Relaxed structures from a DFT study of InAs (F-43m); under a constant hydrostatic pressure of 8 GPa, in tension along [111]

They can include metastable forms, forms that only their symmetry keeps from distorting, and reference structures, such as a clean host or a free molecule. Many lattices were held, and may come from another functional.

The crystal (InAs), relaxed in r2SCAN with its tensile strain held at 1% and its other strains free, under a hydrostatic pressure of 8 GPa:
{"group": "R3m", "cell": {"a": 4.154, "c": 10.309}, "sites": [["As", "3a", 0, 0, 0.2491], ["In", "3a", 0, 0, 0.0009]]}

The crystal (InAs), relaxed in r2SCAN with its tensile strain held at 2.5% and its other strains free, under a hydrostatic pressure of 8 GPa:
{"group": "R3m", "cell": {"a": 4.135, "c": 10.462}, "sites": [["As", "3a", 0, 0, 0.2479], ["In", "3a", 0, 0, 0.0021]]}

The crystal (InAs), relaxed in r2SCAN with its tensile strain held at 5% and its other strains free, under a hydrostatic pressure of 8 GPa:
{"group": "R3m", "cell": {"a": 4.105, "c": 10.718}, "sites": [["As", "3a", 0, 0, 0.2461], ["In", "3a", 0, 0, 0.0039]]}

The crystal (InAs), relaxed in r2SCAN with its tensile strain held at 7.5% and its other strains free, under a hydrostatic pressure of 8 GPa:
{"group": "R3m", "cell": {"a": 4.077, "c": 10.973}, "sites": [["As", "3a", 0, 0, 0.2446], ["In", "3a", 0, 0, 0.0054]]}

The crystal (InAs), relaxed in r2SCAN with its tensile strain held at 10% and its other strains free, under a hydrostatic pressure of 8 GPa:
{"group": "R3m", "cell": {"a": 4.052, "c": 11.228}, "sites": [["As", "3a", 0, 0, 0.7567], ["In", "3a", 0, 0, 0.9933]]}

The crystal (InAs), relaxed in r2SCAN with its tensile strain held at 12.5% and its other strains free, under a hydrostatic pressure of 8 GPa:
{"group": "R3m", "cell": {"a": 4.03, "c": 11.483}, "sites": [["As", "3a", 0, 0, 0.2424], ["In", "3a", 0, 0, 0.0076]]}

The crystal (InAs), relaxed in r2SCAN with its tensile strain held at 15% and its other strains free, under a hydrostatic pressure of 8 GPa:
{"group": "R3m", "cell": {"a": 4.011, "c": 11.738}, "sites": [["As", "3a", 0, 0, 0.7582], ["In", "3a", 0, 0, 0.9918]]}

The crystal (InAs), relaxed in r2SCAN with its tensile strain held at 17.5% and its other strains free, under a hydrostatic pressure of 8 GPa:
{"group": "R3m", "cell": {"a": 3.992, "c": 11.993}, "sites": [["As", "3a", 0, 0, 0.2415], ["In", "3a", 0, 0, 0.0085]]}

The crystal (InAs), relaxed in r2SCAN with its tensile strain held at 20% and its other strains free, under a hydrostatic pressure of 8 GPa:
{"group": "R3m", "cell": {"a": 3.973, "c": 12.249}, "sites": [["As", "3a", 0, 0, 0.7587], ["In", "3a", 0, 0, 0.9913]]}

The crystal (InAs), relaxed in r2SCAN with its tensile strain held at 22.5% and its other strains free, under a hydrostatic pressure of 8 GPa:
{"group": "R3m", "cell": {"a": 3.949, "c": 12.504}, "sites": [["As", "3a", 0, 0, 0.241], ["In", "3a", 0, 0, 0.009]]}

The crystal (InAs), relaxed in r2SCAN with its tensile strain held at 27.5% and its other strains free, under a hydrostatic pressure of 8 GPa:
{"group": "R3m", "cell": {"a": 3.88, "c": 13.014}, "sites": [["As", "3a", 0, 0, 0.7603], ["In", "3a", 0, 0, 0.9897]]}

The crystal (InAs), relaxed in r2SCAN with its tensile strain held at 30% and its other strains free, under a hydrostatic pressure of 8 GPa:
{"group": "R3m", "cell": {"a": 3.823, "c": 13.269}, "sites": [["As", "3a", 0, 0, 0.2381], ["In", "3a", 0, 0, 0.0119]]}

The crystal (InAs), relaxed in r2SCAN with its tensile strain held at 25% and its other strains free, under a hydrostatic pressure of 8 GPa:
{"group": "R3m", "cell": {"a": 3.91, "c": 12.759}, "sites": [["As", "3a", 0, 0, 0.7599], ["In", "3a", 0, 0, 0.9901]]}

The crystal (InAs), relaxed in PBEsol with its tensile strain held at 1% and its other strains free, under a hydrostatic pressure of 8 GPa:
{"group": "R3m", "cell": {"a": 4.134, "c": 10.263}, "sites": [["As", "3a", 0, 0, 0.7509], ["In", "3a", 0, 0, 0.9991]]}

The crystal (InAs), relaxed in PBEsol with its tensile strain held at 2.5% and its other strains free, under a hydrostatic pressure of 8 GPa:
{"group": "R3m", "cell": {"a": 4.115, "c": 10.416}, "sites": [["As", "3a", 0, 0, 0.2478], ["In", "3a", 0, 0, 0.0022]]}

The crystal (InAs), relaxed in PBEsol with its tensile strain held at 5% and its other strains free, under a hydrostatic pressure of 8 GPa:
{"group": "R3m", "cell": {"a": 4.083, "c": 10.67}, "sites": [["As", "3a", 0, 0, 0.7541], ["In", "3a", 0, 0, 0.9959]]}

The crystal (InAs), relaxed in PBEsol with its tensile strain held at 7.5% and its other strains free, under a hydrostatic pressure of 8 GPa:
{"group": "R3m", "cell": {"a": 4.054, "c": 10.924}, "sites": [["As", "3a", 0, 0, 0.7557], ["In", "3a", 0, 0, 0.9943]]}

The crystal (InAs), relaxed in PBEsol with its tensile strain held at 10% and its other strains free, under a hydrostatic pressure of 8 GPa:
{"group": "R3m", "cell": {"a": 4.027, "c": 11.178}, "sites": [["As", "3a", 0, 0, 0.757], ["In", "3a", 0, 0, 0.993]]}

The crystal (InAs), relaxed in PBEsol with its tensile strain held at 12.5% and its other strains free, under a hydrostatic pressure of 8 GPa:
{"group": "R3m", "cell": {"a": 4.001, "c": 11.432}, "sites": [["As", "3a", 0, 0, 0.2419], ["In", "3a", 0, 0, 0.0081]]}

The crystal (InAs), relaxed in PBEsol with its tensile strain held at 15% and its other strains free, under a hydrostatic pressure of 8 GPa:
{"group": "R3m", "cell": {"a": 3.978, "c": 11.686}, "sites": [["As", "3a", 0, 0, 0.241], ["In", "3a", 0, 0, 0.009]]}

The crystal (InAs), relaxed in PBEsol with its tensile strain held at 17.5% and its other strains free, under a hydrostatic pressure of 8 GPa:
{"group": "R3m", "cell": {"a": 3.948, "c": 11.94}, "sites": [["As", "3a", 0, 0, 0.7599], ["In", "3a", 0, 0, 0.9901]]}

The crystal (InAs), relaxed in PBEsol with its tensile strain held at 20% and its other strains free, under a hydrostatic pressure of 8 GPa:
{"group": "R3m", "cell": {"a": 3.911, "c": 12.194}, "sites": [["As", "3a", 0, 0, 0.761], ["In", "3a", 0, 0, 0.989]]}

The crystal (InAs), relaxed in PBEsol with its tensile strain held at 22.5% and its other strains free, under a hydrostatic pressure of 8 GPa:
{"group": "R3m", "cell": {"a": 3.873, "c": 12.448}, "sites": [["As", "3a", 0, 0, 0.762], ["In", "3a", 0, 0, 0.988]]}

The crystal (InAs), relaxed in PBEsol with its tensile strain held at 25% and its other strains free, under a hydrostatic pressure of 8 GPa:
{"group": "R3m", "cell": {"a": 3.772, "c": 12.702}, "sites": [["As", "3a", 0, 0, 0.2344], ["In", "3a", 0, 0, 0.0156]]}

The crystal (InAs), relaxed in PBEsol with its tensile strain held at 23.75% and its other strains free, under a hydrostatic pressure of 8 GPa:
{"group": "R3m", "cell": {"a": 3.838, "c": 12.575}, "sites": [["As", "3a", 0, 0, 0.7631], ["In", "3a", 0, 0, 0.9869]]}

The crystal (InAs), relaxed in PBEsol with its tensile strain held at 21.61% and its other strains free, under a hydrostatic pressure of 8 GPa:
{"group": "R3m", "cell": {"a": 3.886, "c": 12.358}, "sites": [["As", "3a", 0, 0, 0.7617], ["In", "3a", 0, 0, 0.9883]]}

The crystal (InAs), relaxed in RPBE with its tensile strain held at 1% and its other strains free, under a hydrostatic pressure of 8 GPa:
{"group": "R3m", "cell": {"a": 4.218, "c": 10.468}, "sites": [["As", "3a", 0, 0, 0.2491], ["In", "3a", 0, 0, 0.0009]]}

The crystal (InAs), relaxed in RPBE with its tensile strain held at 2.5% and its other strains free, under a hydrostatic pressure of 8 GPa:
{"group": "R3m", "cell": {"a": 4.199, "c": 10.623}, "sites": [["As", "3a", 0, 0, 0.248], ["In", "3a", 0, 0, 0.002]]}

The crystal (InAs), relaxed in RPBE with its tensile strain held at 5% and its other strains free, under a hydrostatic pressure of 8 GPa:
{"group": "R3m", "cell": {"a": 4.169, "c": 10.882}, "sites": [["As", "3a", 0, 0, 0.2462], ["In", "3a", 0, 0, 0.0038]]}

The crystal (InAs), relaxed in RPBE with its tensile strain held at 7.5% and its other strains free, under a hydrostatic pressure of 8 GPa:
{"group": "R3m", "cell": {"a": 4.142, "c": 11.141}, "sites": [["As", "3a", 0, 0, 0.7552], ["In", "3a", 0, 0, 0.9948]]}

The crystal (InAs), relaxed in RPBE with its tensile strain held at 10% and its other strains free, under a hydrostatic pressure of 8 GPa:
{"group": "R3m", "cell": {"a": 4.116, "c": 11.4}, "sites": [["As", "3a", 0, 0, 0.7564], ["In", "3a", 0, 0, 0.9936]]}

The crystal (InAs), relaxed in RPBE with its tensile strain held at 12.5% and its other strains free, under a hydrostatic pressure of 8 GPa:
{"group": "R3m", "cell": {"a": 4.094, "c": 11.659}, "sites": [["As", "3a", 0, 0, 0.7573], ["In", "3a", 0, 0, 0.9927]]}

The crystal (InAs), relaxed in RPBE with its tensile strain held at 15% and its other strains free, under a hydrostatic pressure of 8 GPa:
{"group": "R3m", "cell": {"a": 4.073, "c": 11.918}, "sites": [["As", "3a", 0, 0, 0.2421], ["In", "3a", 0, 0, 0.0079]]}

The crystal (InAs), relaxed in RPBE with its tensile strain held at 17.5% and its other strains free, under a hydrostatic pressure of 8 GPa:
{"group": "R3m", "cell": {"a": 4.053, "c": 12.178}, "sites": [["As", "3a", 0, 0, 0.7584], ["In", "3a", 0, 0, 0.9916]]}

The crystal (InAs), relaxed in RPBE with its tensile strain held at 20% and its other strains free, under a hydrostatic pressure of 8 GPa:
{"group": "R3m", "cell": {"a": 4.027, "c": 12.437}, "sites": [["As", "3a", 0, 0, 0.7588], ["In", "3a", 0, 0, 0.9912]]}

The crystal (InAs), relaxed in RPBE with its tensile strain held at 25% and its other strains free, under a hydrostatic pressure of 8 GPa:
{"group": "R3m", "cell": {"a": 3.955, "c": 12.955}, "sites": [["As", "3a", 0, 0, 0.2394], ["In", "3a", 0, 0, 0.0106]]}

The crystal (InAs), relaxed in RPBE with its tensile strain held at 27.5% and its other strains free, under a hydrostatic pressure of 8 GPa:
{"group": "R3m", "cell": {"a": 3.901, "c": 13.214}, "sites": [["As", "3a", 0, 0, 0.7621], ["In", "3a", 0, 0, 0.9879]]}

The crystal (InAs), relaxed in RPBE with its tensile strain held at 22.5% and its other strains free, under a hydrostatic pressure of 8 GPa:
{"group": "R3m", "cell": {"a": 3.989, "c": 12.696}, "sites": [["As", "3a", 0, 0, 0.2401], ["In", "3a", 0, 0, 0.0099]]}
